First-principles data

Task: estimate the rev-vdW-DF2 result for the reaction Mo(CH2CHCHCH2)* → Mo(CH2CHCHCH)* + H* on Mo(110) (remark: this method puts whole depositions too far uphill).
Answer: ΔE_rxn (species adsorbed separately) -0.32 eV

Q: What does optB88-vdW//rev-vdW-DF2 give for splitting of CF3C(O)CC(CF3)O* into co-products CC(CF3)O* and CF3CO* on the (0001) face of ruthenium (remark: not checked against measurements)?
A: The ΔE_rxn (species adsorbed separately) is -0.10 eV.